First-principles data

When A15 V3Ir is calculated with PET-MAD-S 1.6 (machine-learned potential), the lowest zone-centre optic mode frequency (negative when imaginary) is 138.0 cm⁻¹.